Formula, Symmetry, Case, Method, Remark, Result
CBrN, Pmmn, "+1.6% biaxial strain in the (010) plane, other dimensions held", r2SCAN+D3(BJ), -, total energy per atom referenced to zero strain 1.318 meV/atom; mean in-plane stress (negative in compression) 0.559 GPa
ScGaAlN₃, "P3m1, No. 156", shear strain of +5.4% between the [0001] and [11-20] directions, MACE-MPA-0+D3(BJ) (machine-learned potential), -, total energy per atom referenced to zero strain 9.422 meV/atom; τ 5.759 GPa
Cs₂CaZn₂S₄, "C2/m, No. 12", uniaxially strained by +1% along [010], r2SCAN meta-GGA, -, total energy per atom referenced to zero strain 0.493 meV/atom; longitudinal stress in uniaxial tension (+) or compression (−) 0.588 GPa
CdZrSi₂O₇, "C2, No. 5", uniaxially strained by -3% along [100], MACE-MPA-0 (machine-learned potential), -, total energy per atom referenced to zero strain 5.832 meV/atom; longitudinal stress in uniaxial tension (+) or compression (−) -4.848 GPa
V₅RhIn₂, "P-4m2, No. 115", shear strain of +3% between the [100] and [001] directions, PET-OMat-S (machine-learned potential), -, total energy per atom referenced to zero strain 1.343 meV/atom; τ 0.938 GPa
3R β-CuCNS, -, -2% (10-10) biaxial strain, r2SCAN meta-GGA, -, total energy per atom referenced to zero strain 6.158 meV/atom; mean in-plane stress (negative in compression) -2.732 GPa
Ir3Fe, Cmcm, "+2% biaxial strain in the (001) plane, other dimensions held", DFT (PBEsol), doubtful, total energy per atom referenced to zero strain 22.85 meV/atom
BaSrRu₂O₆, "Imm2, No. 44", uniaxially strained by +1.5% along [001], PET-OMat-S (machine-learned potential), -, total energy per atom referenced to zero strain 1.768 meV/atom; longitudinal stress in uniaxial tension (+) or compression (−) 2.933 GPa